Na2ReN3 [Cmc21]; r2SCAN shifted to the HSE06 gap; static refractive index n(0) 2.21; electronic part of the relative permittivity (εel) 4.89; refractive index n (λ = 589 nm) 2.35; birefringence in the long-wavelength limit 0.109; double refraction for 589 nm light 0.129; Abbe number 9.8